First-principles data

Substitutional Er on the Zn site in zinc telluride was studied in G0W0@r2SCAN + r2SCAN+rVV10 relaxation energies (remark: the carriers may be the host's own; spin-orbit coupling matters here, and is left out; not converged with the cell's size; not checked against measurements; 4f levels left out), where its (+1/-1) transition level above the valence band equals 2.27 eV.
Substitutional Be on the Al site complexed with substitutional Si on the Al site in aluminum nitride (most stable configuration of each charge state) was studied in r²SCAN (remark: its two charges lie on unlike sites or axes; one charge would lose its carrier to a band; not checked against measurements), where its (+1/0) donor level above the valence band equals -0.02 eV, its ∂(ε(+1/0) − E_VBM)/∂P equals -16 meV/GPa and its d(E_C − E_T)/dp, +1/0 level equals 58 meV/GPa.
Substitutional Ir on the Mo site in 3R-molybdenum(IV) sulfide was studied in DD-RSH-CAM (remark: spin-orbit coupling matters here, and is left out; less sure for a partly filled d or f shell), where its (+1/0) donor level above the valence band equals 0.38 eV, its (+1/0) donor level below the conduction band equals 0.94 eV, its (0/-1) acceptor level above the valence band equals 0.79 eV and its (0/-1) acceptor level below the conduction band equals 0.53 eV.
Within HISS, substitutional Sn on the Hf site complexed with substitutional Ta on the Hf site in m-hafnium dioxide (net magnetization 0 μB (q = -1), 1 μB (q = -2), metastable geometry for q = -1) (remark: this method missed its lab check) is found to have a (-1/-2) double acceptor level above the valence band of 5.47 eV and a (-1/-2) double acceptor level below the conduction band of 1.11 eV.
Within DD-r2SCAN, interstitial C complexed with interstitial C in 4H-silicon carbide (μ_tot(q = +1) = 1 μB, μ_tot(q = 0) = 0 μB) is found to have a (+1/0) donor level above the valence band of 0.91 eV and a (+1/0) donor level below the conduction band of 2.59 eV.
Within r²SCAN, substitutional N on the O site complexed with the Al vacancy in rhombohedral lanthanum aluminum oxide [#167] (most stable configuration of each charge state) (remark: the pair may not be bound; not checked against measurements) is found to have a (+1/-3) transition level above the valence band of 1.73 eV.
Within DD-r2SCAN, substitutional C on the O site complexed with substitutional Zn on the Ga site in β-gallia (most stable configuration of each charge state) (remark: not checked against measurements) is found to have a (+3/0) transition level above the valence band of 3.51 eV, a ∂(ε(+3/0) − E_VBM)/∂P of 0 meV/GPa and a d(E_C − E_T)/dp, +3/0 level of 44 meV/GPa.
Within HSE06, Se on Si's site next to interstitial F in diamond cubic Si [Fd-3m] (net spin 0 μB at charge +1 and 1 μB at charge 0) (remark: it has rearranged away from the named sites; depends on the cell's size) is found to have a (+1/0) donor level above the valence band of 1.08 eV and a (+1/0) donor level below the conduction band of 0.06 eV.
Within rev-vdW-DF2, substitutional Te on the Mo site in freestanding 2H-MoTe2 monolayer (remark: such values missed their lab check) is found to have a (+1/0) donor level above the valence band of -0.03 eV.
Li on Ga's site next to interstitial H in wurtzite GaN [P63mc] (in its lowest form at each charge) was studied in DD-r2SCAN (remark: not checked against measurements), where its (0/-1) acceptor level above the valence band equals 0.85 eV, its ∂(ε(0/-1) − E_VBM)/∂P equals -7 meV/GPa and its d(E_C − E_T)/dp, 0/-1 level equals 45 meV/GPa.
Within r²SCAN, interstitial W in a-SiCN:H with 21 at.% H (ensemble mean over amorphous models, lowest-energy site in each) (remark: not checked against measurements; the glass is a bond-switching model; the guest binds to a flaw of the glass in some cells) is found to have a (+3/+2) triple donor level above the valence band of 0.10 eV, a (+2/+1) double donor level above the valence band of 0.29 eV and a (+1/0) donor level above the valence band of 0.78 eV.
Substitutional Re on the Ge site in cristobalite-like germanium diselenide [#122] was studied in G0W0@r2SCAN + r2SCAN+rVV10 relaxation energies (remark: spin-orbit coupling matters here, and is left out; less sure for a partly filled d or f shell; not converged with the cell's size; not checked against measurements), where its (+1/0) donor level above the valence band equals 1.05 eV.
Within r2SCAN with HSE06 band edges, substitutional Au on the Ga site in luzonite Ga3AlAs4 (ordered phase of the alloy) (remark: spin-orbit coupling matters here, and is left out; less sure for a partly filled d or f shell) is found to have a (-1/-2) double acceptor level above the valence band of 0.86 eV and a (-1/-2) double acceptor level below the conduction band of 0.81 eV.
Within DD-r2SCAN, substitutional Ge on the Si site complexed with substitutional Sn on the Si site in alpha-quartz silicon dioxide [#154] (μ_tot(q = -1) = 1 μB, μ_tot(q = -2) = 0 μB) (remark: the same atoms are lower as another defect) is found to have a (-1/-2) double acceptor level above the valence band of 8.37 eV and a (-1/-2) double acceptor level below the conduction band of 2.21 eV.
Substitutional Y on the Hf site complexed with an interstitial H atom in HZO [#7] (ordered alloy, ground-state structure in each charge state) was studied in DD-r2SCAN (remark: not checked against measurements), where its (+1/0) donor level above the valence band equals 0.80 eV, its ∂(ε(+1/0) − E_VBM)/∂P equals -6 meV/GPa and its d(E_C − E_T)/dp, +1/0 level equals 20 meV/GPa.
Substitutional Ga on the Zn site complexed with the Zn vacancy in zinc(II) oxide (μ_tot(q = +1) = 2 μB, μ_tot(q = 0) = 1 μB) was studied in HISS (remark: this method missed its lab check), where its (+1/0) donor level above the valence band equals 0.97 eV and its (+1/0) donor level below the conduction band equals 2.49 eV.
Substitutional C on the N site complexed with substitutional Ge on the Si site in β-silicon nitride (most stable configuration of each charge state) was studied in DD-r2SCAN (remark: its two charges lie on unlike sites or axes; not checked against measurements), where its (0/-1) acceptor level above the valence band equals 2.68 eV, its ∂(ε(0/-1) − E_VBM)/∂P equals -2 meV/GPa and its d(E_C − E_T)/dp, 0/-1 level equals 16 meV/GPa.
Co on Ti's site in rutile TiO2 [P42/mnm] was studied in r2SCAN with HSE06 band edges (remark: less sure for a partly filled d or f shell; the host's gap is unsure; this method missed its lab check), where its (+1/0) donor level above the valence band equals 0.56 eV and its (+1/0) donor level below the conduction band equals 2.81 eV.
Within HSE06, F on O's site next to Ti on Hf's site in HfSiO4 [I41/amd] (in its lowest form at each charge) (remark: not checked against measurements) is found to have a (0/-1) acceptor level above the valence band of 5.81 eV, a ∂(ε(0/-1) − E_VBM)/∂P of 42 meV/GPa and a d(E_C − E_T)/dp, 0/-1 level of -18 meV/GPa.
Within r2SCAN with HSE06 band edges, Rh on Si's site in Si2CN4 [Aea2] (remark: less sure for a partly filled d or f shell; an unsure finite-size correction; the carriers may be the host's own; a charge may not be stable; the host's gap may be too narrow) is found to have a (-2/-3) triple acceptor level above the valence band of 5.21 eV, a (-2/-3) triple acceptor level below the conduction band of 0.56 eV, a (-3/-4) transition level above the valence band of 5.23 eV and a (-3/-4) transition level below the conduction band of 0.54 eV.
Within DD-RSH-CAM, substitutional As on the Se site in MgZn3Se4 [#215] (ordered phase of the alloy) (remark: a charge may not be stable; this method missed its lab check) is found to have a (+3/+2) triple donor level above the valence band of 0.20 eV, a (+3/+2) triple donor level below the conduction band of 3.17 eV, a (+2/+1) double donor level above the valence band of 0.38 eV and a (+2/+1) double donor level below the conduction band of 2.99 eV.